Simulation summary

(010)-oriented orthorhombic MgCdZnTe$_{3}$ surface [#44], 8.9 Å thin film | DFT-HSE06 | IP: 5.95 eV
monoclinic Hf$_{2}$Zr$_{3}$Se$_{10}$ [#12], 2D slab, thickness of 2 layers | DFT (LDA) | IP: 5.76 eV
AgNO3 [P21212], (001) surface, 5.1 Å film | DFT-HSE06 | IP: 7.97 eV
K2PdS2 [Immm], (100) surface, 10.8 Å film | DFT-PBEsol | IP: 2.92 eV
BiGaO3 [Pmc21], (010) surface, 17.6 Å film | DFT-r2SCAN | IP: 5.55 eV
(001)-oriented monoclinic InGa$_{2}$AlS$_{6}$ surface [#15], 9.3 Å thin film | DFT (LDA) | IP: 6.43 eV
CdZn2Te3 [Imm2], (010) surface, 13.2 Å film | DFT-r2SCAN | IP: 5.46 eV
(010)-oriented monoclinic CaBiO$_{2}$Cl surface [#11], 10.2 Å thin film | DFT-PBEsol | IP: 5.47 eV
(10$\bar{1}$0)-oriented hexagonal Fr$_{3}$OI surface [#194], 7.0 Å thin film | DFT-HSE06 | IP: 3.90 eV
rhombohedral NpO$_{2}$F$_{2}$ (neptunyl fluoride) [#166], 2D slab, thickness of 2 layers | HISS | IP: 10.99 eV
(100)-oriented orthorhombic Rb$_{3}$AuSn$_{4}$ surface [#59], 14.1 Å thin film | HISS | IP: 3.42 eV
Ba2HgO2Br2 [C2/m], (010) surface, 4.2 Å film | DFT-PBEsol | IP: 5.92 eV
Sr2CaI6 [C2/m], sheet, 2 layers | vdW-DF2 | IP: 6.82 eV
(001)-oriented tetragonal Fr$_{2}$SnI$_{4}$ surface [#139], 9.6 Å thin film | HISS+SOC | IP: 4.50 eV
(100)-oriented tetragonal GeSc$_{2}$Te$_{4}$ surface [#119], 8.7 Å thin film | DFT (LDA) | IP: 5.00 eV
(110)-oriented monoclinic KLiMgO$_{2}$ surface [#12], 9.5 Å thin film | DFT-PBEsol | IP: 3.62 eV